DFT results

Crystal & Case & Functional & Remark & Result \\
\hline
gaseous Hf(OMe)3(SMe) & name: (methanethiolato)trimethoxohafnium & ωB97M-V//ωB97X-D3(BJ) & not checked against measurements & VIE 8.46 eV; adiabatic ionization energy 8.01 eV \\
the aqueous equilibrium C6H16NO3⁺ ⇌ C6H15NO3 + H⁺ & ligand, in any protonation state: triethanolamine & DLPNO-CCSD(T)/CBS//B3LYP-D4 plus ωB97M-V/SMD solvation with no outer waters and a literature proton hydration energy & the same calculation in ωB97M-V/SMD missed its lab check; the method's mean absolute error on like measurements is 3.2 log units & pKa (25 °C) 11.5 \\
Pb (single atom) / free-standing 1L h-BN with one V_N & where it lands from below & r2SCAN+rVV10 & this method missed its lab check & z coordinate relative to the sheet's mid-plane -2.14 Å \\
monoclinic hafnium oxide & lanthanum substitutional on hafnium adjacent to a vacant oxygen site (La$_{\mathrm{Hf}}$–Va$_{\mathrm{O}}$), on the O site with 3 Hf neighbours at a mean 2.08 Å, net spin 0 μB at charge -1 and 1 μB at charge -2 & DD-r2SCAN & such values missed their lab check & reorganisation energy λ for q = -1, starting at the q = -2 equilibrium geometry 0.86 eV; electron–phonon coupling strength (Huang–Rhys factor) in charge state -1, from the geometry of charge state -2 21; effective phonon energy at charge -1, -1/-2 configuration coordinate 32 meV; reorganisation energy λ for q = -2, starting at the q = -1 equilibrium geometry 0.78 eV; electron–phonon coupling strength (Huang–Rhys factor) in charge state -2, from the geometry of charge state -1 19; effective phonon energy at charge -2, -1/-2 configuration coordinate 31 meV \\
freestanding Hf$_{0.5}$Zr$_{0.5}$O$_{2}$ membrane with (100) faces and 6 cation layers, derived from the antipolar orthorhombic Pbca polymorph & indexed on a 10.0 × 5.2 × 5.1 Å cell, Hf and Zr in alternate planes, at -3% biaxial strain, bare & one-shot HSE06 on r2SCAN+rVV10 orbitals and geometries & not checked against measurements & bulk energy difference ΔE (equally strained parent crystal minus unstrained monoclinic P21/c) 136.7 meV per cation \\
[Co(NO$_{3}$)(H$_{2}$O)$_{5}$]⁺ in aqueous solution & octahedral, quartet, ligand bound by 1 O; ligand, in any protonation state: nitrate & B3LYP-D4/C-PCM with 12 explicit outer waters & - & average Co–O(ligand) bond length 2.158 Å; average Co–OH₂ bond length 2.128 Å; number of H-bonds donated to outer-shell waters 9; number of hydrogen bonds donated to the solute by outer-shell water molecules 5 \\
Σ19 (116)[1-10] symmetric tilt grain boundary in diamond-cubic Si & - & DFT-PBEsol & from thin grains and few k-points, so it can be tenths of an eV off; a lower structure may exist; may depend on the cell's size & calculated E$_{g}$ 0.57 eV \\
α-molybdenum disilicide & averaged over orientations, single crystal with fully diffuse surfaces & r2SCAN + a Boltzmann size-effect model & not checked against measurements; its bulk resistivity comes from a calculation that missed its lab check & thin-film resistivity at 295 K and 5 nm thickness 69.9 uOhm cm; thin-film resistivity at 295 K and 10 nm thickness 45.1 uOhm cm; thin-film resistivity at 295 K and 20 nm thickness 31.1 uOhm cm; thin-film resistivity at 295 K and 50 nm thickness 21.9 uOhm cm \\